Calculated properties

We ran r2SCAN on BaMgSiS4 (space group Ama2) and found that its formation energy is -1.60 eV atom⁻¹.